Computed values

- clean amorphous InGaZnO4, Cl atom (bonded to Ga of the surface) of reacted Si2Cl6 (split into Cl5Si2 (on O and Zn) and Cl (on Ga)), coverage 0.86 per nm²: HSE06 ΔSCF on r2SCAN+rVV10 geometries (remark: its lab check passed, but had no case like this; one small patch, and a learned potential made the glass; other products may be lower) binding energy Eb of the chlorine 2p3/2 level with respect to the vacuum level of the surface without adsorbates (calibrated to one measured line) 204.72 eV
- polar orthorhombic HfO2 (space group 29) with cation-site Al at 6.25% and compensating O vacancies on 1.56% of the O sublattice, (001) film at -2% biaxial strain, one quasi-random Hf30Al2O63 cell: r2SCAN+rVV10 Born effective charge Z* of Al (average) 3.37 e, Born effective charge Z* of Hf (average) 5.16 e, Born effective charge Z* of O (average) -2.56 e
- glassy Al2O3, reaction Al-O + H2S → Al-SH + H-O of one molecule with one Al-O bond, at one 1.82 Å bond picked as typical, with the attacked Al bonded to 5 O, and the leaving O to 3 Al at angles of 118° and 132° to the bond: r2SCAN on r2SCAN+rVV10 geometries (remark: barely checked against measurements; a learned potential made the glass; other bonds change too; probably about 0.2 eV too low, to judge by coupled cluster on molecules; the search is unsure in glasses with a metal; the attacked bond doesn't fully break) activation barrier ΔE‡ referenced to the molecule's most stable precursor state at the bond 0.17 eV
- Au adatom on a free-standing graphene monolayer with one missing C atom: HSE06+rVV10 on r2SCAN+rVV10 geometries (remark: not checked against measurements) through-plane migration barrier across the sheet from the landing site 2.52 eV
- the reaction CH3N(CH2)CH3* → CH3N(CH2)CH2* + H* on Al/Sc-terminated Al3Sc(111): harmonic transition-state theory on rev-vdW-DF2 (remark: this method missed its lab check on barriers) log10(kf/s⁻¹) at 200 °C 1.5, log10(kf/s⁻¹) at 300 °C 3.5, log10(kf/s⁻¹) at 400 °C 4.9, lg(k_rev/s⁻¹) at 300 °C, site-normalised, unit coverages 1.7
- AlCl2⁺ + PH3 + 2e⁻ channel in electron ionization of gas-phase AlCl2(PH3): r2SCAN-D4//ωB97X-D3(BJ) (remark: not checked against measurements) 0 K thermochemical limit for the reaction 8.55 eV
- unimolecular decomposition of GeH3Br(g) to GeH2Br(g) and H(g): PBE0-D3(BJ)//ωB97X-D3(BJ) (remark: not checked against measurements) BDE(0 K) 3.34 eV
- HfF4 in the amorphous phase, reaction Hf(NMe2)* + F* + Ga(NMe2)3(g) → Hf(NMe2)2* + GaF(NMe2)2(g) at a top Hf atom (originally bonded to 6 F), 1.39 nm² cell: ωB97M-V//r2SCAN+rVV10 (remark: not checked against measurements; one site of one small amorphous model) reaction energy ΔE for taking up the ligand 0.45 eV